Calculated properties

r2SCAN+rVV10 run on w-GaN with mutually compensating cation and nitrogen vacancies (2.08% and 2.08% of the respective sublattices), stress-free, Ga47N47 cell finished: effective coordination of Ga atoms = 3.9, mean bond length at Ga sites = 1.938 angstrom, effective coordination of N atoms = 3.9, mean bond length at N sites = 1.939 angstrom